Simulation summary

1. zinc-blende Si₀.₅Ge₀.₅: PBE0 theoretical direct band gap 3.386 eV
2. Cs₂NaInI₄ (P2/m), +1% biaxial strain in the (001) plane: rVV10 theoretical direct band gap 2.745 eV
3. AsOF (P2₁): LDA (remark: doubtful: it relaxed to a cell whose proportions differ from the given one's by over 8%) theoretical direct band gap 3.553 eV
4. InGa2Sb3 (Pmm2): r2SCAN (remark: doubtful: the gap is so narrow that the bands may be crossed or inverted) theoretical direct band gap 0.107 eV